DFT results

crystal & space group & system & functional & remark & low-T effective defect formation energy, E$_f$^eff, for the on-stoichiometry crystal [eV] \\
\hline
orthorhombic HfAl & Cmcm, no. 63 & single additional Hf atom, having taken the site of one Al, which it pushed off & RPBE + dilute-defect thermodynamics & not checked against measurements; may depend on the cell's size & 3.78 \\